DFT results

* F occupying the oxygen site in a-InGaZnO₄ cooled from the melt at 270 K/ps, O site originally coordinated by Ga (1.84 Å), two Zn (2.05 and 2.18 Å) and In (2.14 Å): r2SCAN meta-GGA (remark: a learned potential made the glass; not checked against measurements; one site in one model; in a larger cell the conduction band may take its electrons) (+1/-1) level's depth below the conduction band minimum -0.95 eV